Computed values

tetragonal Nb5Pt4Cu (P4/mmm) / DFT-r2SCAN / absorption cross section per unit volume of a small sphere in water from 400 to 700 nm: 13 μm²/μm³ / absorption cross section per unit volume of a small sphere in water from 700 to 1350 nm: 4.1 μm²/μm³